CaCrOSe (Pmn21), on the lattice of CaCrOS by PBEsol → mean nearest-neighbour distance 2.063 Å, mean distance between the selenium site and the 3 closest atoms 2.379 Å
hexagonal MoYC2 (P6_3/mmc), on the lattice of ScMoC2 by r²SCAN → mean nearest-neighbour distance 2.175 Å, mean distance between the yttrium site and the 6 closest atoms 2.357 Å
BaCaAu2Bi2 (P-3m1), on the lattice of BaCaAu2Sb2 by r²SCAN → mean nearest-neighbour distance 2.964 Å, mean distance between the bismuth site and the 3 closest atoms 2.755 Å
orthorhombic Rh2TaB4 (Immm), +1.5% uniaxial strain along [001], other dimensions held by r²SCAN → mean nearest-neighbour distance 2.034 Å, shortest B–neighbor distance in the first coordination shell 1.830 Å, maximum first-shell B–neighbour separation r_max 1.853 Å
orthorhombic CuNi2Ta (Pmmm), on the lattice of TaPt2Cu by r²SCAN → mean nearest-neighbour distance 2.738 Å, mean distance between the nickel site and the 12 closest atoms 2.760 Å
trigonal MnSeF (P3m1), +1.5% shear strain between [11-20] and [1-100] by r²SCAN+rVV10 → mean nearest-neighbour distance 2.259 Å, shortest F–neighbor distance in the first coordination shell 2.140 Å, maximum first-shell F–neighbour separation r_max 2.183 Å
tetragonal Ca2SrSi (P4/mmm), on the lattice of SrCa2Ga by r²SCAN → mean nearest-neighbour distance 3.316 Å, mean distance between the silicon site and the 8 closest atoms 3.160 Å
infinite-layer SrCuO2 (P4/mmm), +2.25% uniaxial strain along [100], other dimensions held by r²SCAN → mean nearest-neighbour distance 2.127 Å, shortest Cu–neighbor distance in the first coordination shell 1.953 Å, maximum first-shell Cu–neighbour separation r_max 1.997 Å